Calculated properties

When the removal of one surface atom as SiBr4(g) on initially bare Si(111), with adatoms and rest atoms (2×2), after adsorbing 5.2 Br per nm² (1.53 nm² cell) is calculated with RPBE//r2SCAN+rVV10 (remark: not checked against measurements; a rebuilt layer, which a real surface needn't reach; an upper bound), the E_rem, lowest value among the sites found, any ligands sourced from the surface is 4.26 eV.